First-principles data

Compound & Symmetry & Case & Method & Result \\
\hline
InAl3P4 & P-43m & vanadium (V, which isn't a vacancy) on Al's site, an ordered alloy & DFT (r2SCAN) & Bader charge of the V atom (defect charge +1) 1.38 e; Bader charge of the V atom (defect charge 0) 1.33 e; Bader charge of the V atom (defect charge -1) 1.18 e \\
cubic In$_3$AlAs$_4$ & P-43m & vanadium-for-In substitution, ordered alloy & r²SCAN+rVV10 & Bader charge of the V atom (defect charge +1) 1.28 e; Bader charge of the V atom (defect charge 0) 1.25 e \\